First-principles data

With vdW-DF, we obtain for VWO5 (Cc) a net moment of 0.1 μB per atom.

With revPBE, we obtain for Mn2CoCuSb2 (P-4m2) (+3% biaxial strain in the (100) plane, other dimensions held) a net moment of 1.3 μB per atom.

Calculations on Gd2Ni4Si5 (Cmcm) with PBE+U yield a net moment of 1.3 μB per atom.

With PBE, we obtain for Mn3Zr2Ge (Ama2) a net moment of 0.0 μB per atom.

Calculations on CrTaO4 (I41md) with PBE+U yield a net moment of 0.5 μB per atom.

Calculations on WMnF6 (R-3) with PBE yield a net moment of 0.4 μB per atom.

Calculations on Mn2GaAlGe2 (P4mm) with PBEsol yield a net moment of 0.6 μB per atom.

With PBE, we obtain for Ni6V6B (Fd-3m) a net moment of 0.0 μB per atom.